cubic NbFeCoSi [F-43m, no. 216], +3% uniaxial strain along [110], other dimensions held
functional: CHGNet 0.3.0 (machine-learned potential)
strain energy E_s: 8.334 meV/atom
uniaxial stress (+ tensile, − compressive): 7.725 GPa

orthorhombic MnFe2Pt3Ni6 [Pmm2, no. 25], +2.4% biaxial strain in the (100) plane
functional: MACE-MPA-0 (machine-learned potential)
strain energy E_s: 10.96 meV/atom
mean in-plane normal stress in the tension-positive convention: 5.520 GPa

CuAu-ordered GaAs0.5Sb0.5 [P-4m2, no. 115], +4.5% uniaxial strain along [001]
functional: DFT-PBE
strain energy E_s: 10.13 meV/atom

wurtzite beryllia [P6_3mc, no. 186], +1% uniaxial strain along [11-20]
functional: DFT-PBE
strain energy E_s: 0.730 meV/atom
uniaxial stress (+ tensile, − compressive): 3.782 GPa

Cd4S3Se [Amm2], -1.5% uniaxial strain along [010]
functional: PET-OMat-S (machine-learned potential)
strain energy E_s: 0.919 meV/atom
uniaxial stress (+ tensile, − compressive): -0.730 GPa

rhombohedral ordered AlP0.5As0.5 [R3m, no. 160], -1.5% uniaxial strain along [11-20]
functional: DFT-PBE
strain energy E_s: 1.852 meV/atom
uniaxial stress (+ tensile, − compressive): -1.768 GPa

orthorhombic PbGeSSe [Pmc2_1, no. 26], -1.5% biaxial strain in the (010) plane
functional: DFT-PBEsol
strain energy E_s: 2.577 meV/atom
mean in-plane normal stress in the tension-positive convention: -1.119 GPa
harmonic mean of the directional hole effective masses: 2.824 m_e

B3 aluminium arsenide, +0.75% biaxial strain in the (001) plane
functional: PET-OMat-S+D3(BJ) (machine-learned potential)
strain energy E_s: 0.774 meV/atom
mean in-plane normal stress in the tension-positive convention: 0.757 GPa

wurtzite Si0.5Ge0.5, +2% uniaxial strain along [1-100]
functional: Tersoff (force field)
strain energy E_s: 3.828 meV/atom
uniaxial stress (+ tensile, − compressive): 2.900 GPa

monoclinic Ni3GeSi2 [Pm, no. 6], +1% uniaxial strain along [001]
functional: DFT (LDA)
remark: doubtful: the k-mesh, or the interpolation on it, may be too coarse
strain energy E_s: 0.424 meV/atom
uniaxial stress (+ tensile, − compressive): 0.795 GPa

CaCO3 [Ama2], +1% biaxial strain in the (001) plane
functional: PET-OMat-S (machine-learned potential)
strain energy E_s: 0.660 meV/atom
mean in-plane normal stress in the tension-positive convention: 0.809 GPa

monoclinic SnSSe [C2/m, no. 12], -1% uniaxial strain along [010]
functional: PET-OMAD-S+D3(BJ) (machine-learned potential)
strain energy E_s: 0.665 meV/atom
uniaxial stress (+ tensile, − compressive): -0.952 GPa

tetragonal ordered Cd0.2Mg0.8O [I-4m2, no. 119], -0.8% biaxial strain in the (001) plane
functional: DFT-PBEsol
strain energy E_s: 0.431 meV/atom
mean in-plane normal stress in the tension-positive convention: -0.635 GPa

3C-carborundum, +3% biaxial strain in the (001) plane
functional: DFT-PBEsol
strain energy E_s: 23.14 meV/atom
mean in-plane normal stress in the tension-positive convention: 11.69 GPa

tetragonal Si2CGe [P-4m2, no. 115], -2% uniaxial strain along [100]
functional: DFT-PBE
remark: doubtful
strain energy E_s: -1.575 meV/atom

IrCo3 [Cmc21], +1.6% biaxial strain in the (001) plane, other dimensions held
functional: PET-OMat-S (machine-learned potential)
strain energy E_s: 7.950 meV/atom
mean in-plane normal stress in the tension-positive convention: 6.575 GPa

trigonal TiSn2S3Se3 [P3m1, no. 156], -2.4% uniaxial strain along [1-100], other dimensions held
functional: SevenNet-l3i5+D3(BJ) (machine-learned potential)
strain energy E_s: 4.677 meV/atom
uniaxial stress (+ tensile, − compressive): -2.832 GPa

hexagonal InScO3 [P6_3/mmc, no. 194], +1.5% biaxial strain in the (0001) plane
functional: MACE-MPA-0 (machine-learned potential)
strain energy E_s: 5.478 meV/atom
mean in-plane normal stress in the tension-positive convention: 4.317 GPa

R-Nb2O5 [C2/m], +0.5% uniaxial strain along [010]
functional: SevenNet-l3i5 (machine-learned potential)
strain energy E_s: 0.208 meV/atom
uniaxial stress (+ tensile, − compressive): 0.935 GPa

rhombohedral ordered PbS0.5Se0.5 [R-3m, no. 166], +2.4% biaxial strain in the (10-10) plane, other dimensions held
functional: DFT-PBE
strain energy E_s: 11.59 meV/atom
mean in-plane normal stress in the tension-positive convention: 2.539 GPa

tetragonal CdZn2Te3 [I-4m2, no. 119], +3% shear strain between [001] and [110]
functional: DFT-PBEsol
strain energy E_s: 2.231 meV/atom
shear component of the stress tensor: 0.791 GPa

tetragonal ordered InP0.5As0.5 [P-4m2, no. 115], +2.4% biaxial strain in the (001) plane, other dimensions held
functional: PET-MAD-S 1.6+D3(BJ) (machine-learned potential)
strain energy E_s: 12.35 meV/atom
mean in-plane normal stress in the tension-positive convention: 2.950 GPa

CdMnTe2 [Cm], -0.75% biaxial strain in the (001) plane
functional: CHGNet 0.3.0 (machine-learned potential)
strain energy E_s: 0.335 meV/atom
mean in-plane normal stress in the tension-positive convention: -0.200 GPa

TiTaS2Te2, nanosheet, -1% biaxial strain in its plane
functional: SevenNet-l3i5 (machine-learned potential)
strain energy E_s: 1.458 meV/atom
mean normal membrane stress (tension positive): -0.658 N/m